Calculated properties

We ran r2SCAN on a Zn atom (bonded to 4 O; 3.40 Å from the defect) at interstitial H (charge -1; as H on metal; nearest metals Ga at 1.6 Å, Ga at 2.1 Å, Zn at 3.3 Å, In at 3.3 Å and Ga at 3.3 Å) in InGaZnO$_{4}$ in the amorphous phase (remark: such values missed their lab check; a learned potential made the glass; usually not the lowest form at this charge) and found that its C_Q(⁶⁷Zn) is 29.3 MHz and its quadrupolar asymmetry is 0.28.